According to B3LYP-D4/C-PCM with no outer waters, [Ru(NH2OH)2(H2O)4]²⁺(aq) (octahedral, singlet, ligand bound by 2 amine N, protonated at O on N ×2; ligand, in any protonation state: hydroxylamine) has a shortest bond length from Ru to the ligand's amine N of 2.060 Å, a longest bond length from Ru to the ligand's amine N of 2.068 Å, a shortest Ru–OH2 bond length of 2.137 Å and a largest Ru–O_w bond distance of 2.177 Å.